First-principles data

Calculations on H transport along the (11-24)/[1-100] symmetric tilt grain boundary in hexagonal close-packed Ru with RPBE (remark: the same calculation in r2SCAN missed its lab check) yield an energy penalty for substitutional occupancy by H relative to its most stable state there of 1.27 eV and an interstitial H energy relative to the most stable H site there of 0.00 eV.